{"formula": "Al1 F4 Li1", "sg": "R3̄m", "case": "at 2.5 GPa", "xc": "AM05", "theoretical band gap Eg [eV]": 6.81}
{"formula": "Hf1 O4 Ti1", "sg": "P4/mmm", "xc": "PBEsol", "theoretical band gap Eg [eV]": 1.36, "observed": "Hf1 O4 Ti1 (orthorhombic, Pbcn): optical gap = 3.42 eV (film, annealed, indirect allowed transition, XPS Hf:Ti 0.38:0.62, optical absorption)"}
{"formula": "Co1 Hf3 Hg2 Y3", "sg": "Amm2", "case": "uniaxial [010] strain of -2.4%, laterally clamped", "xc": "PBE", "theoretical band gap Eg [eV]": 0.00}
{"formula": "Pb2SnTiO6", "sg": "P4/mmm", "xc": "PBE+rVV10L", "theoretical band gap Eg [eV]": 1.82}
{"formula": "TiAl3-type NbGa₃", "xc": "PW91", "theoretical band gap Eg [eV]": 0.00}
{"formula": "Ga1 N3 Sc2", "sg": "P3m1", "xc": "r²SCAN0", "theoretical band gap Eg [eV]": 4.19}
{"formula": "delta-Al₃Ni₂", "sg": "P3̄m1", "case": "+0.8% axial strain in the [0001] direction", "xc": "PW91", "theoretical band gap Eg [eV]": 0.00}
{"formula": "Hf1 Pt1 Se4", "sg": "C2/m", "case": "-2.4% biaxial strain in (100), no Poisson relaxation", "xc": "rev-vdW-DF2", "theoretical band gap Eg [eV]": 0.00}